First-principles data

Crystal, Case, Theory, Remark, Activation barrier (from the adsorbed state) [eV], Transition-state energy (relative to the separated reactants) [eV], Reverse barrier (from the adsorbed products) [eV], "Overall barrier (largest rise from any state to a later one, desorption included) [eV]"
α-cristobalite SiO2(101) with 4.9 single silanols per nm², "reaction O-H* + Ta(NtBu)(NMe2)3 → O-Ta(NtBu)(NMe2)2* + HNMe2 (first ligand exchange), 1.63 nm² cell", HSE06-D3(BJ)//r²SCAN+rVV10 with a ωB97M-V cluster correction, r2SCAN+rVV10 missed its lab check on barriers; a barrierless path may exist; a lower path may exist, 0.16, -1.02, 1.53, 0.96